DFT results

PBEsol gives a Ga1 Ir3 Zn2(010) slab [Cmmm, No. 65] (6.4 Å thick film) a surface energy of 2.10 J/m2.

SevenNet-0 (machine-learned potential) gives a N_C^{0} center in C2 N1 Ta1 Ti2 [P-3m1, No. 164] (relative to the pure elements, supercell of 24 atoms) a defect formation energy of -1.38 eV.

r²SCAN+rVV10 gives a Ge1 Sc1 Se1(100) slab [P4/nmm, No. 129] (11.0 Å thick film) (remark: doubtful) a density of states within about 0.2 eV of the Fermi level of 0.291 states/eV per atom.

r²SCAN+rVV10 gives a Cs_Fr center in Fr1 Sc1 Se2 [P6_3/mmc, No. 194] (1 out of 8) a substitution energy of -0.19 eV.

MGGAC gives Pt5Zn4Ga [P4/mmm] a density of states within about 0.2 eV of the Fermi level of 0.223 states/eV per atom.

HSE06+D3(BJ) gives a sheet of HfPtSe3Te [Cm] (1 layer) a calculated band gap of 0.36 eV.

AM05 predicts that Si substituting for P in GaB4P4Sb [I-4] (1 in 16) (remark: doubtful: it includes the strain energy of another functional's geometry) has a substitution energy of 1.57 eV.

r2SCAN gives Al1 Cu3 La2 [P6_3/mmc, No. 194] a calculated band gap of 0.00 eV.

PBEsol predicts that a Cu_Mg^{0} center in Cu3 La2 Mg1 Zn4 [P-4m2, No. 115] (periodic cell with 40 atoms) has a density of states within about 0.4 eV of the Fermi level of 0.684 states/eV per atom.

PBEsol predicts that Pb substituting for In in LaAuZn2In [I-4m2] (1 in 5) has a substitution energy of 0.27 eV.

PBEsol+SOC gives a Ni_Cu center in Cu1 Pt7 [Fm-3m, No. 225] (1 out of 4) (remark: doubtful: the run may have ended in a false, metastable or unconverged electronic or spin state) a density of states within about 0.4 eV of the Fermi level of 1.277 states/eV per atom, a net spin moment of the cell of 0.003 μB and a largest spin moment on one atom of 0.001 μB.

WC predicts that a W_Mn center in L10 PtMn (1 out of 16) (remark: not the ground state) has a density of states within about 0.4 eV of the Fermi level of 0.787 states/eV per atom, a spin polarisation near the Fermi level of 10.97 %, a net spin moment of the cell of 58.92 μB and a largest spin moment on one atom of 3.639 μB.

HSE06 gives an Al1 In1 N3 Sc1(010) slab [C2/c, No. 15] (14.0 Å thick film) a calculated band gap of 0.70 eV.

PBEsol predicts that the (11-20) surface of KZnSb [P63/mmc] (9.0 Å film) has an ionization energy of 3.96 eV.

r2SCAN gives a v_Pd^{0} center (next to 12 Pd) in Ni1 Pd7 [Fm-3m, No. 225] (periodic cell with 32 atoms) a density of states within about 0.4 eV of the Fermi level of 1.256 states/eV per atom, a spin polarisation near the Fermi level of -47.11 % and a largest spin moment on one atom of 1.124 μB.

PBEsol gives the (001) surface of Ti3Zn2N [P4132] (8.4 Å film) a work function of 3.77 eV.